First-principles data

crystal & space group & case & theory & cell volume per atom [Å³/atom] \\
\hline
MgZn₅O₆ & P3m1 & +1.5% biaxial strain in the (10-10) plane & PET-OMAD-S (machine-learned potential) & 12.0 \\